## vapor-phase oxidative addition (OA) step MoI4 + SiH4 → MoH(SiH3)I4
ωB97X-D3(BJ) results
first reactant's Hirshfeld charge on molybdenum: 0.34 e
reacting Si-H bond distance in reactant 2: 1.48 angstrom
Si–H Mayer bond order in the second reactant (reacting bond): 0.96
Hirshfeld charge of the silicon atom in the second reactant: 0.29 e

## substrate-free HfO2 film 5 cation layers thick, cut parallel to the (-111) plane of the monoclinic P21/c crystal, biaxial strain ε = -1.5%, bare surfaces
r2SCAN+rVV10 results
remark: this method missed its lab check
bulk-referenced out-of-plane strain between cation planes 1 and 2 (labeled from the surface, two-face average): 0.5 %
bulk-referenced out-of-plane strain between cation planes 2 and 3 (labeled from the surface, two-face average): 0.2 %

## Cl adatom on Rh(111) precovered with 4.0 Cl atoms per nm², in-plane cell area 1.01 nm²
optB88-vdW//rev-vdW-DF2 results
remark: the same calculation in rev-vdW-DF2 missed its lab check on clean surfaces
adsorption energy E_ads (negative = bound): -3.20 eV
coverage-induced change in adsorption energy from the clean surface (positive if weaker): 0.32 eV

## bare Cu(110), tetrakis(dimethylamido)hafnium adsorbed on a full inhibitor layer of butanethiol (bound by BuSH → C4H9S* + ½ H2; 5.6 per nm²), 1.08 nm² cell
rev-vdW-DF2//r2SCAN+rVV10 results
remark: not checked against measurements
molecular adsorption energy (negative if bound): -0.47 eV

## gas-phase dissociative electron attachment e⁻ + InCl3(NMe3) → InCl2(NMe3) + Cl⁻
PBE0-D3(BJ)//ωB97X-D3(BJ) results
remark: not checked against measurements
reaction threshold energy from thermochemistry at 0 K: 0.49 eV

## ruthenium metal [No. 194], interstitial C diffusion, at the highest-energy saddle point for 3D diffusion, C coordinated by 4 Ru
DFT (r2SCAN) results
C Bader charge: -0.68 e
C Bader volume: 7.2 Å^3

## (101) surface of α-cristobalite SiO2 with a single-silanol density of 4.9 nm⁻², Hf atom (in Cl3H3HfO4Ta; bonded to 2 O and 3 Cl, and to O of the surface) of the adsorbed product of the step Ta-O-H* + HfCl4 → Ta-O-HfCl3* + HCl (earlier: TaCl5 binds at O-H and loses Cl as HCl, then H2O replaces the grafted group's Cl with OH, releasing HCl (four times)), coverage 0.61 × 10¹⁴ cm⁻²
PBEsol ΔSCF on r2SCAN+rVV10 geometries results
remark: its lab check passed, but had no case like this; its calibration, in a metal, may not carry over; the product may have lower forms; less sure for a transition metal in a compound
Hf 4f7/2 binding energy (referenced to the vacuum level of the adsorbate-free surface, calibrated to one measured line): 22.46 eV

## Li2PtH2 [No. 71], r2SCAN-relaxed structure, a < b < c
PBEsol + Boltzmann transport with a constant relaxation time results
remark: the same calculation in r2SCAN missed its lab check on Hall coefficients for a constant mean free path; the mean Hall coefficient's sign depends on the scattering that is assumed; so anisotropic that a polycrystal's value can lie far from the mean; numerically unsure, as it hardly conducts in one direction
low-field Hall coefficient R0 for H ∥ a at T = 295 K: -1.45 ×10⁻¹⁰ m³/C
ordinary Hall effect (OHE) coefficient in a weak b-axis magnetic field at 295 K (negative for electrons): 6.98 ×10⁻¹⁰ m³/C
RH (ordinary, B → 0, B ∥ c, T = 295 K, negative if electron-like): -0.590 ×10⁻¹⁰ m³/C
direction-averaged ordinary low-field Hall coefficient RH at 295 K (negative for electrons): 1.65 ×10⁻¹⁰ m³/C

## transfer of the CH3C(O)CC(CH3)O ligand from adsorbed Ir(CH3C(O)CC(CH3)O) to the Ir(111) surface, giving Ir* and CH3C(O)CC(CH3)O*
harmonic transition-state theory on rev-vdW-DF2 results
remark: this method missed its lab check on barriers
log10 of the forward rate constant in s⁻¹ at 200 °C: 3.7
log10 of the forward rate constant in s⁻¹ at 300 °C: 5.5
log10 of the forward rate constant in s⁻¹ at 400 °C: 6.7
log10 of the reverse rate constant in s⁻¹ at 300 °C, per site at unit coverages: 7.7

## gas-phase reaction SiH3(NEt2) + H2O → SiH2(NEt2)(OH) + H2
PBE0-D3(BJ) results
absolute wavenumber of the transition state's imaginary normal mode: 1157 cm⁻¹
transition-state O-H bond length (bond being broken): 1.128 angstrom
transition-state Si-H bond length (bond being broken): 1.758 angstrom
transition-state H-H bond length (bond being formed): 1.134 angstrom
Si···O separation in the TS structure for the nascent bond: 1.888 angstrom

## YNi4As2 [No. 136], r2SCAN-relaxed structure
DFT (r2SCAN) results
Sharvin conductance per unit area through the (001) plane: 0.558 ×10¹⁵ S/m²
Sharvin conductance per unit area through the (100) plane: 0.373 ×10¹⁵ S/m²
Sharvin conductance per unit area through the (110) plane: 0.379 ×10¹⁵ S/m²
Sharvin conductance per unit area through the (101) plane: 0.527 ×10¹⁵ S/m²
Sharvin conductance per unit area through the (111) plane: 0.506 ×10¹⁵ S/m²

## gallium antimonide [No. 216], Ti substituting for Ga at the (111) coherent twin boundary, rotational twin, charge state +1
DFT (r2SCAN) results
remark: not checked against measurements
dopant segregation energy at the site closest to the fault plane, taken from the side of the polar fault with the lower dopant energy, negative values meaning segregation is favored: -0.081 eV

## gaseous SiH3(SMe)⁺, doublet, cation of: (methanethiolato)silane
ωB97X-D3(BJ) results
distance from central Si to ligand H: 1.468 angstrom
interatomic distance d(Si-S): 2.242 angstrom
smallest H–Si–H valence angle: 115 degrees
maximum bond angle θ(H-Si-H): 116 degrees
smallest H–Si–S bond angle: 101 degrees
maximum bond angle θ(H-Si-S): 103 degrees

## aqueous [W(OH)2(H2O)4]²⁺, octahedral, triplet
B3LYP-D4/C-PCM with no outer waters results
bond length R(W–OH): 1.910 angstrom
min. W–water bond length: 2.140 angstrom
d_max(W–OH2): 2.227 angstrom

## alpha-aluminium oxide, Cl-for-O substitution neighboring H in an interstitial position, in the q = 0 charge state
DFT (r2SCAN) results
remark: such values missed their lab check
initial-state O 1s BE shift vs. the perfect crystal (avg. of 2 atoms, 1.6 Å from defect center): 0.06 eV
O 1s EB(defective) − EB(pristine) in the initial-state picture for an atom 2.4 Å from the defect centre: 0.17 eV
O 1s binding energy shift from the defect-free crystal in the initial-state approximation, for one atom 2.6 Å from the defect centre (lower value of 2 site types at this distance): -0.23 eV
initial-state O 1s core-level binding energy shift relative to the pristine crystal for an atom 2.6 Å from the defect center (higher value of 2 inequivalent site types at that distance): 0.03 eV
O 1s EB(defective) − EB(pristine) in the initial-state picture for an atom 2.7 Å from the defect centre: -0.37 eV
O 1s EB(defective) − EB(pristine) in the initial-state picture for an atom 2.9 Å from the defect centre: -0.16 eV

## Cu substituting for Al at the coincidence interface of Al-terminated θ-CuAl2(001) with Ti(0001), substituting for Al 1.3 Å from the interface plane, one antisite atom per 1.08 nm², matched at 3:15 surface cells, rotated by 15°, Ti strained by 0.1% and -3.6%
DFT (r2SCAN) results
remark: not checked against measurements; an idealized interface, with no sites tried inside the Ti; the partner has distorted; may not be fully relaxed; the host has moments that may be an artifact; the interface was relaxed in a higher electronic state
ΔE_seg from a substitutional site in bulk CuAl2 (negative = attractive): -0.28 eV

## non-crystalline In–Ga–Zn oxide with [In]:[Ga]:[Zn] = 5:1:3, O atom (bonded to 4 In; 3.23 Å from the defect) at interstitial H (charge +1; as a hydroxyl; nearest metals In at 2.5 Å, In at 2.7 Å, Zn at 2.8 Å, In at 2.9 Å and In at 3.0 Å)
DFT (r2SCAN) results
remark: not checked against measurements; a learned potential made the glass; without the cell's charged background, about 0.2 eV higher per unit of positive charge; with the core hole its sign may differ
initial-state O 1s binding energy relative to the average for oxygen in the defect-free film: 0.35 eV
initial-state O 1s core-level binding energy shift relative to the same atom in the defect-free structure: 0.10 eV

## TiN(001)/a-Al2O3/TiN(001) (+5.2 O/nm²), O atom (bonded to 2 Al at 1.73 to 1.75 Å with an angle of 145°; 4.1 Å into the amorphous Al2O3 from the electrode's outer plane) in a stack
PBEsol ΔSCF on r2SCAN geometries results
remark: atoms' shifts narrowly missed their lab check; one small model of the interface; the stack has a lower, rebuilt form; the shift's zero is unsure by a few tenths of an eV
O 1s core-electron binding energy shift (ΔCEBE), zeroed at the mean for amorphous Al2O3 lying 3 to 5.5 Å from the metal: -1.04 eV
initial-state shift of the oxygen 1s binding energy from its average in the amorphous Al2O3 at distances of 3 to 5.5 Å from the metal: -0.86 eV
final-state contribution to the O 1s core-level shift relative to the mean line in amorphous Al2O3 3 to 5.5 Å from the metal: -0.18 eV

## tetragonal BaTiO3 with a 180° domain wall parallel to (110), -1.5% epitaxial strain, polar axis along the film normal
r2SCAN+rVV10 results
mean Ba bond length inside a domain: 2.825 angstrom
mean Ti bond length inside a domain: 2.001 angstrom
lav(Ba), domain wall: 2.824 angstrom
lav(Ti), domain wall: 2.000 angstrom
avg. Ba bond length, DW migration TS: 2.823 angstrom
avg. Ti bond length, DW migration TS: 1.998 angstrom

## surface reaction CHNH2_ads → NH2_ads + CH_ads on tetragonal MoSi2(112), Si termination
rev-vdW-DF2 results
remark: the surface itself rearranges
breaking C-N bond distance at the TS: 2.04 angstrom
imaginary frequency of the transition state (magnitude, rigid slab): 406 cm⁻¹
Bader charge on the adsorbate in the transition state (net): -1.72 e
zero-point energy contribution to the forward activation barrier: -0.06 eV

## gaseous IrF2, name: iridium difluoride
ωB97X-D3(BJ) results
vibrational zero-point energy: 0.107 eV

## amorphous-phase Al2SiO5, reaction Si-O + H2O → Si-OH + H-O of one molecule with one Si-O bond, for one 1.61 Å Si–O bond chosen for a low-energy transition state, attacked Si bonded to 4 O, leaving O bonded to 1 Si and 1 Al with a bond angle of 122°
r2SCAN on r2SCAN+rVV10 geometries results
remark: the same calculation in r2SCAN+rVV10 missed its lab check on reaction energies; a learned potential made the glass; other bonds change too; the search is unsure in glasses with a metal; the attacked bond doesn't fully break
energy change on reaction, starting from the free gas and the gas-free glass (negative when favoured): -0.31 eV

## gaseous C2F⁺, triplet, cation of: fluoroethynyl radical
ωB97M-V//ωB97X-D3(BJ) results
remark: the singlet is spin-contaminated, so the true gap is probably about twice this
ΔE(triplet → singlet) excluding zero-point energy: 0.47 eV

## amorphous Si3N4 with 4.3 NH2 and 4.3 NH per nm², surface Si atom (bonded to 4 N, and to N of the adsorbate; 1.7 Å below the adsorbate-free surface's top heavy atom) beside intact adsorbed N2H4, coverage 0.86 per nm²
r2SCAN+rVV10 results
remark: one small patch, and a learned potential made the glass; the surface is metastable, as it has a lower form
smallest bond length d(Si–N): 1.75 angstrom
maximum Si–N bond length: 1.84 angstrom
Si–N bond length to the adsorbate: 2.05 angstrom